First-principles data

Calculations on Mn3CrPN5 (space group P21) with DFT (r2SCAN) yield a mass density of 4.72 g cm⁻³, a formation energy with respect to competing phases of 66 meV/atom and a cohesive energy of the solid of 4.68 eV per atom. With DFT (r2SCAN), we obtain for Pb2LuOsO6 (space group No. 14) a mass density of 10.62 g cm⁻³, a formation energy with respect to competing phases of 19 meV/atom and a cohesive energy of the solid of 5.39 eV per atom. With DFT (r2SCAN), we obtain for Hf4SnB2Te (space group No. 187) a mass density of 10.91 g cm⁻³, a cohesive energy of the solid of 6.15 eV per atom and an electronic density of states at the Fermi level N(E_F) of 0.36 per eV per atom. With r2SCAN+U, we obtain for MgV3O4 (space group No. 160) a mass density of 5.07 g cm⁻³. Calculations on CsMnVSe4 (space group No. 82) with DFT (r2SCAN) yield a mass density of 4.15 g cm⁻³ and a cohesive energy of the solid of 3.69 eV per atom. With DFT (r2SCAN), we obtain for LiPt (space group No. 166) a mass density of 12.33 g cm⁻³, a formation energy with respect to competing phases of -68 meV/atom, a cohesive energy of the solid of 4.27 eV per atom and an electronic density of states at the Fermi level N(E_F) of 0.28 per eV per atom. Calculations on NiMnP2O7 (space group No. 5) with r2SCAN+U yield a mass density of 3.97 g cm⁻³ and a formation energy with respect to competing phases of -5 meV/atom. Calculations on CaAuSb (space group F-43m) with DFT (r2SCAN) yield a mass density of 7.69 g cm⁻³, a cohesive energy of the solid of 3.60 eV per atom and an electronic density of states at the Fermi level N(E_F) of 0.01 per eV per atom. Calculations on Ti6AlGeH2 (space group Fm-3m) with DFT (r2SCAN) yield a mass density of 4.88 g cm⁻³, a formation energy with respect to competing phases of 34 meV/atom, a cohesive energy of the solid of 4.48 eV per atom and an electronic density of states at the Fermi level N(E_F) of 1.08 per eV per atom. Calculations on LiCa2AuN2 (space group No. 136) with DFT (r2SCAN) yield a mass density of 5.35 g cm⁻³, a formation energy with respect to competing phases of -12 meV/atom and a cohesive energy of the solid of 3.88 eV per atom. Calculations on Cs2Ag2SnS4 (space group No. 70) with DFT-PBE yield a mass density of 4.10 g cm⁻³, a formation energy with respect to competing phases of -14 meV/atom and a cohesive energy of the solid of 3.14 eV per atom. Experiment gives Cs2Ag2SnS4 (orthorhombic) a density of 4.796 g/cm³ (calculated from X-ray cell). Calculations on GeS2 (space group No. 137) with rev-vdW-DF2 yield a mass density of 3.39 g cm⁻³ and a formation energy with respect to competing phases of 22 meV/atom. Experiment gives GeS2 (phase not stated) a density of 3.01 g/cm³. With r2SCAN+rVV10, we obtain for ZrGeTe4 (space group No. 36) a mass density of 6.23 g cm⁻³ and a cohesive energy of the solid of 3.94 eV per atom. With r2SCAN+rVV10, we obtain for Rb2CrSnCl6 (space group No. 2) a mass density of 3.35 g cm⁻³ and a cohesive energy of the solid of 3.43 eV per atom. Calculations on PdSb2 (space group No. 205) with DFT-PBE yield a mass density of 8.20 g cm⁻³, a formation energy with respect to competing phases of -33 meV/atom, a cohesive energy of the solid of 3.37 eV per atom and an electronic density of states at the Fermi level N(E_F) of 0.34 per eV per atom. As measured, it has a density of 8.625 g/cm³ (pyrite, 298 K). Calculations on MnZn (space group Pmma) with DFT (r2SCAN) yield a mass density of 7.09 g cm⁻³, a cohesive energy of the solid of 2.46 eV per atom and an electronic density of states at the Fermi level N(E_F) of 0.33 per eV per atom. Calculations on Ba2ThZrO6 (space group No. 12) with DFT (r2SCAN) yield a mass density of 6.97 g cm⁻³, a formation energy with respect to competing phases of 35 meV/atom and a cohesive energy of the solid of 6.86 eV per atom. With r2SCAN+rVV10, we obtain for Li2PbS3 (space group No. 36) a mass density of 3.86 g cm⁻³, a formation energy with respect to competing phases of 137 meV/atom and a cohesive energy of the solid of 3.44 eV per atom. With DFT (r2SCAN), we obtain for TiCo2Be (space group Fm-3m) a mass density of 6.82 g cm⁻³, a formation energy with respect to competing phases of -55 meV/atom and a cohesive energy of the solid of 4.83 eV per atom. Calculations on Ag2AuGaF6 (space group No. 14) with r2SCAN+rVV10 yield a mass density of 7.24 g cm⁻³, a formation energy with respect to competing phases of 68 meV/atom and a cohesive energy of the solid of 3.62 eV per atom. Calculations on TaV2B4P (space group P-6m2) with DFT (r2SCAN) yield a mass density of 7.75 g cm⁻³, a formation energy with respect to competing phases of 21 meV/atom, a cohesive energy of the solid of 6.50 eV per atom and an electronic density of states at the Fermi level N(E_F) of 0.34 per eV per atom. With r2SCAN+U, we obtain for CuMn2F6 (space group No. 5) a mass density of 4.28 g cm⁻³ and a formation energy with respect to competing phases of 21 meV/atom. Calculations on Sm3O4I (space group Cmcm) with DFT-PBE yield a mass density of 6.79 g cm⁻³ and a formation energy with respect to competing phases of 3 meV/atom. With r2SCAN+U, we obtain for KTl2MoF6 (space group No. 225) a mass density of 5.89 g cm⁻³ and a formation energy with respect to competing phases of 6 meV/atom. Experiment gives it a density of 6 g/cm³ (elpasolite, powder). Calculations on Tb2Pd2Pb (space group P4/mbm) with DFT-PBE yield a mass density of 10.65 g cm⁻³, a formation energy with respect to competing phases of -39 meV/atom and an electronic density of states at the Fermi level N(E_F) of 0.58 per eV per atom. Calculations on CsFeZrF7 (space group No. 63) with r2SCAN+U yield a mass density of 4.43 g cm⁻³ and a formation energy with respect to competing phases of 14 meV/atom. Calculations on cubic Laves phase TaCo2 with DFT-PBE yield a mass density of 13.05 g cm⁻³, a formation energy with respect to competing phases of 21 meV/atom, a cohesive energy of the solid of 6.29 eV per atom and an electronic density of states at the Fermi level N(E_F) of 1.32 per eV per atom. In experiments on TaCo2 (α, MgZn2 type, P63/mmc), the density is 12.73 g/cm³ (X-ray density, X-ray diffraction). Calculations on CsMoF6 (space group No. 2) with r2SCAN+U yield a mass density of 3.98 g cm⁻³ and a formation energy with respect to competing phases of -40 meV/atom. With DFT (r2SCAN), we obtain for Cs2GeIF5 (space group P-6) a mass density of 3.72 g cm⁻³, a formation energy with respect to competing phases of 72 meV/atom and a cohesive energy of the solid of 3.81 eV per atom. With DFT (r2SCAN), we obtain for NaLu5C2O4 (space group No. 65) a mass density of 10.20 g cm⁻³, a formation energy with respect to competing phases of 6 meV/atom, a cohesive energy of the solid of 6.49 eV per atom and an electronic density of states at the Fermi level N(E_F) of 0.03 per eV per atom. Calculations on Pb2ZnMoO6 (space group Cm) with r2SCAN+rVV10 yield a mass density of 8.41 g cm⁻³, a formation energy with respect to competing phases of 49 meV/atom and a cohesive energy of the solid of 4.84 eV per atom. Calculations on Rb2O2 (space group No. 136) with DFT (r2SCAN) yield a mass density of 3.13 g cm⁻³, a formation energy with respect to competing phases of 32 meV/atom and a cohesive energy of the solid of 2.89 eV per atom. In the lab, Rb2O2 (Immm) shows a density of 3.8 g/cm³.